amorphous Ga-Zn mixed oxide with a molar Ga-to-Zn ratio of 1:5, O atom (bonded to 4 Zn; 2.97 Å from the defect) at an O vacancy holding one H (charge +1; as H on metal; the missing O was bonded to 1 Ga and 3 Zn; nearest metals Zn at 1.7 Å, Zn at 2.1 Å, Zn at 2.2 Å, Ga at 3.0 Å and Zn at 3.4 Å) by r2SCAN (remark: such values missed their lab check; a learned potential made the glass) => quadrupole coupling C_Q of ¹⁷O -1.32 MHz, field-gradient asymmetry η 0.72
amorphous multicomponent oxide with In, Ga and Zn cations in a mole ratio of 2:3:1, O atom (bonded to 2 In and 2 Ga at 1.86 to 2.62 Å), defect-free quenched configuration #3 by LAK on r2SCAN geometries (remark: such values missed their lab check; a learned potential made the glass) => quadrupole coupling C_Q of ¹⁷O -2.72 MHz